{"compound": "near-interface oxygen vacancy in a-SiO2/a-InGaZnO4, structural model 2", "system": "3.4 Å into the amorphous InGaZnO4 from interface 2, at a site bonded to 1 Ga + 1 In + 1 Zn", "method": "r²SCAN", "remark": "one site in one model; the glass itself may hold the carrier; includes a wider rearrangement of the stack; a lower structure may be missing; the same calculation in HSE06 missed its lab check", "transition level above valence band of amorphous InGaZnO4 (+2/0) [eV]": 1.36}